First-principles data

an O vacancy with added NH near the interface of amorphous SiO2 on amorphous InGaZnO4 (model 2), 3.2 Å into the amorphous InGaZnO4 from interface 1 by HSE06 hybrid DFT (remark: one site in one model; a nearby site is lower; a lower state of another sort isn't counted; a lower structure may be missing; the passivant doesn't stay bonded at the defect; not checked against measurements) => passivation energy E_pass with N2 and H2 molecules as atom reservoirs, negative for exothermic, at mid-gap E_F of amorphous InGaZnO4 0.09 eV, passivation reaction energy (negative if exothermic) from NH3, releasing H2, Fermi level at mid-gap of amorphous InGaZnO4 1.21 eV
O vacancy decorated with NH near the interface of amorphous Al2O3 on amorphous InGa3Zn2O8, in the amorphous InGa3Zn2O8, 0.3 Å away from interface 1 by HISS (remark: one site in one model; includes a wider rearrangement of the stack; a lower structure may be missing; not checked against measurements) => passivation energy E_pass with N2 and H2 molecules as atom reservoirs, negative for exothermic, at mid-gap E_F of amorphous InGa3Zn2O8 2.18 eV, passivation reaction energy (negative if exothermic) from NH3, releasing H2, Fermi level at mid-gap of amorphous InGa3Zn2O8 3.41 eV
O vacancy decorated with NH near the interface of amorphous HfO2 on amorphous InGa3Zn2O8, in the amorphous InGa3Zn2O8, 0.7 Å away from interface 1 by HISS (remark: one site in one model; a nearby site is lower; a lower state of another sort isn't counted; a lower structure may be missing; the passivant doesn't stay bonded at the defect; includes a wider rearrangement of the stack; not checked against measurements) => passivation energy E_pass with N2 and H2 molecules as atom reservoirs, negative for exothermic, at mid-gap E_F of amorphous InGa3Zn2O8 -0.39 eV, passivation reaction energy (negative if exothermic) from NH3, releasing H2, Fermi level at mid-gap of amorphous InGa3Zn2O8 0.84 eV
a regular Si-Si bond with added NH near the interface of SiO2 on Si(001) (model 2), 1.9 Å into the Si from interface 1 by HSE06 hybrid DFT (remark: one site in one model; a lower structure may be missing; not checked against measurements) => passivation reaction energy (negative if exothermic) exchanging atoms with N2 molecules and H2 molecules (Fermi level at mid-gap of Si) -1.79 eV, passivation reaction energy (negative if exothermic) from NH3, releasing H2 (Fermi level at mid-gap of Si) -0.68 eV